DFT results

Task: estimate the r2SCAN result for an O atom (bonded to 3 In; 3.29 Å from the defect) at an O vacancy (charge 0; the missing O was bonded to 4 In; nearest metals In at 1.8 Å, In at 1.9 Å, In at 2.3 Å, In at 2.8 Å and Zn at 3.8 Å) in amorphous In-Ga-Zn oxide (In:Ga:Zn = 3:1:1) (remark: such values missed their lab check; a learned potential made the glass; the structure isn't a minimum in HSE06; includes a lasting rearrangement of the glass).
Answer: ¹⁷O NMR quadrupolar coupling parameter C_Q 3.73 MHz and asymmetry parameter of the nuclear quadrupole interaction 0.60

Q: What does LAK on r2SCAN geometries give for an O atom (bonded to 5 Zn; 3.65 Å from the defect) at interstitial H (charge +1; as a hydroxyl; nearest metals Ga at 2.5 Å, Zn at 2.6 Å, Zn at 2.9 Å, Zn at 2.9 Å and Zn at 3.0 Å) in amorphous Ga-Zn oxide (Ga:Zn = 1:5) (remark: such values missed their lab check; a learned potential made the glass)?
A: The ¹⁷O NMR quadrupolar coupling parameter C_Q is 2.16 MHz.

Q: What does HSE06 on r2SCAN geometries give for an O atom (bonded to 1 In, 2 Ga and 1 Zn; 2.88 Å from the defect) at an O vacancy (charge +2; the missing O was bonded to 1 In, 1 Ga and 1 Zn; nearest metals Zn at 2.2 Å, In at 2.4 Å, Ga at 2.7 Å, Ga at 3.2 Å and Ga at 3.8 Å) in amorphous In-Ga-Zn-O (In:Ga:Zn = 1:4:1) (remark: such values missed their lab check; a learned potential made the glass)?
A: The ¹⁷O NMR quadrupolar coupling parameter C_Q is 3.77 MHz.

Q: What does r2SCAN give for an O atom (bonded to 3 In; 2.97 Å from the defect) at an O vacancy (charge 0; the missing O was bonded to 3 In and 1 Zn; nearest metals Zn at 1.8 Å, In at 1.8 Å, In at 2.5 Å, In at 2.7 Å and Zn at 3.8 Å) in amorphous In-Zn-O with In:Zn = 2:1 (remark: such values missed their lab check; a learned potential made the glass)?
A: The ¹⁷O NMR quadrupolar coupling parameter C_Q is 3.83 MHz and the asymmetry parameter of the nuclear quadrupole interaction is 0.43.

Q: What does HSE06 on r2SCAN geometries give for an O atom (bonded to 3 In and 1 Ga; 3.03 Å from the defect) at an O vacancy holding two H (charge +2; as one H on metal and a hydroxyl; the missing O was bonded to 2 Ga and 1 Zn; nearest metals Ga at 1.8 Å, Zn at 1.9 Å, Ga at 2.8 Å, Ga at 3.2 Å and In at 3.5 Å) in amorphous In-Ga-Zn-O (In:Ga:Zn = 10:1:1) (remark: such values missed their lab check; a learned potential made the glass)?
A: The ¹⁷O NMR quadrupolar coupling parameter C_Q is 3.43 MHz.

Task: estimate the r2SCAN result for an O atom (bonded to 3 Ga; 2.68 Å from the defect) at an O vacancy with one H 2.6 Å away (charge -1; as H on metal; the missing O was bonded to 3 Ga; the metals nearest to the vacant site are Ga at 1.4 Å, Ga at 1.6 Å, Ga at 2.2 Å, Ga at 3.4 Å and Zn at 3.4 Å) in amorphous Ga-Zn-O with Ga:Zn = 2:1 (remark: such values missed their lab check; a learned potential made the glass; metals trap two of the electrons).
Answer: ¹⁷O NMR quadrupolar coupling parameter C_Q 5.87 MHz and asymmetry parameter of the nuclear quadrupole interaction 0.10

Q: What does r2SCAN give for an O atom (bonded to 1 Ga and 2 Zn; to 1 Ga and 3 Zn without the defect; 2.53 Å from the defect) at an O vacancy (charge +2; the missing O was bonded to 1 Ga and 2 Zn; nearest metals Zn at 2.2 Å, Ga at 2.7 Å, Zn at 2.8 Å, Zn at 3.0 Å and Ga at 3.5 Å) in amorphous InGaZnO4 (cooled at 3 K/ps) (remark: such values missed their lab check; a learned potential made the glass; includes a lasting rearrangement of the glass)?
A: The ¹⁷O NMR quadrupolar coupling parameter C_Q is 5.46 MHz and the asymmetry parameter of the nuclear quadrupole interaction is 0.58.

Task: estimate the HSE06 on r2SCAN geometries result for an O atom (bonded to 4 Zn at 1.95 to 2.01 Å) in amorphous Ga-Zn-O with Ga:Zn = 1:2 (defect-free, quenched sample 5) (remark: such values missed their lab check; a learned potential made the glass).
Answer: ¹⁷O NMR quadrupolar coupling parameter C_Q 1.99 MHz